| Crystal | Space group | System | Method | Result |
|---|---|---|---|---|
| orthorhombic KNa2P(010) slab | Pmmn | 12.8 Å thick | r2SCAN+D3(BJ) | E_vac − E_CBM 1.87 eV |
| NiAg2Al5 | R3m | (11-20) surface, 5.7 Å film | HSE12 | calculated energy gap 0.00 eV |
| rhombohedral NiB4 | R-3m | Ga_{B} (7-fold site), substitution level 1/52 | PBEsol | density of states N(E) averaged over approximately EF ± 0.4 eV 0.174 states/eV per atom |
| monoclinic In3Ga2P3Sb2 | Cm | - | PET-OMat-S (machine-learned potential) | elastic-constant Debye temperature TD 265.7 K |
| Mo4S5Se2Te | - | Cl_{Se} (site 2 of 2) in a sheet, substitution level 1/8 | r2SCAN+rVV10 | total magnetization of the cell 1 μ_B; largest atomic spin magnetic moment 0.634 μ_B |
| tetragonal LiSr4TaNb2O12 | I4/mmm | - | mBEEF | calculated energy gap 2.91 eV |
| FrTlCl3 | Fm-3m | - | HSE06 | atomic volume 36.1 Å³ per atom |
| hexagonal TiNbSi(10-10) slab | P-62m | 17.6 Å thick | HSE06 | calculated energy gap 0.00 eV |
| tetragonal YAg2Si2 | I4/mmm | Si_{i}^0, 25-atom host supercell, chemical potentials taken from the elemental phases | r2SCAN | formation enthalpy 3.53 eV |
| monoclinic FeAs4(110) slab | C2/m | 10.5 Å thick | r2SCAN | average nearest-neighbor distance ⟨dNN⟩ 2.301 angstrom; film thickness measured between the outermost atomic centers 9.573 angstrom; shortest nearest-neighbor distance 2.186 angstrom |
| Sb6S4Te5 | - | sheet | HSE06 | calculated maximum bandgap in the neighbourhood of the Fermi energy 1.133 eV; calculated gap between the highest occupied and lowest unoccupied levels 1.133 eV |
| tetragonal Pt2NiZn | P4/mmm | Co_{Ni}, substitution level 1/8 | r2SCAN | density of states N(E) averaged over approximately EF ± 0.4 eV 0.617 states/eV per atom; spin polarization around the Fermi energy -43.17 %; total magnetization of the cell 11.36 μ_B; largest atomic spin magnetic moment 2.295 μ_B |